{"formula": "GaIr3", "sg": "Fm-3m, cubic", "xc": "r²SCAN", "magnetization M [μB per atom]": 0.44}
{"formula": "IrSr3O6", "sg": "Fm-3m, cubic", "xc": "PBEsol+SOC", "magnetization M [μB per atom]": 0.01}
{"formula": "NiCoV2Si2", "sg": "P-4m2, tetragonal", "case": "+1% (001) biaxial strain, out-of-plane dimension fixed", "xc": "GGA-PBEsol", "remark": "doubtful", "magnetization M [μB per atom]": 0.09}
{"formula": "Co4Ag", "sg": "I4/m, tetragonal", "xc": "TASK", "magnetization M [μB per atom]": 1.50}
{"formula": "Ga2Pu", "sg": "P6/mmm, hexagonal", "case": "+2.25% (11-20) biaxial strain", "xc": "LDA", "magnetization M [μB per atom]": 1.81}
{"formula": "Al4Mn", "sg": "I4/m, tetragonal", "xc": "WC", "magnetization M [μB per atom]": 0.26}
{"formula": "Co3Ni", "sg": "P63/mmc", "case": "at 8 GPa", "xc": "PBEsol+SOC", "magnetization M [μB per atom]": 1.35}
{"formula": "Ti2Ag3", "sg": "I4/mmm", "case": "at 15 GPa", "xc": "PBEsol+SOC", "magnetization M [μB per atom]": 0.25}
{"formula": "Pt7Co2", "sg": "P-31m, trigonal", "case": "at the lattice parameters of Rh2Pt7", "xc": "BLYP", "magnetization M [μB per atom]": 0.69}
{"formula": "Sn2VHfS8", "sg": "P3m1, trigonal", "xc": "LDA", "magnetization M [μB per atom]": 0.08}
{"formula": "ZrTiCrC", "sg": "P-6m2", "xc": "GGA-PBEsol", "magnetization M [μB per atom]": 0.12}
{"formula": "NiPd6Co2", "sg": "Fmmm, orthorhombic", "case": "+1.5% (001) biaxial strain, out-of-plane dimension fixed", "xc": "r²SCAN", "magnetization M [μB per atom]": 0.77}
{"formula": "EuPd5", "sg": "P6/mmm", "xc": "PBEsol+SOC", "magnetization M [μB per atom]": 1.07}
{"formula": "Pt9FeMo2", "sg": "P4/mmm, tetragonal", "case": "at the lattice parameters of Cr2FePt9", "xc": "HSE12", "magnetization M [μB per atom]": 0.77}
{"formula": "Cs2RuCl5Br", "sg": "I4mm", "case": "+0.75% uniaxial strain along [100]", "xc": "GGA-PBEsol", "magnetization M [μB per atom]": 0.22}
{"formula": "MnO", "sg": "Cm, monoclinic", "case": "under 8 GPa", "xc": "B1WC", "magnetization M [μB per atom]": 0.00}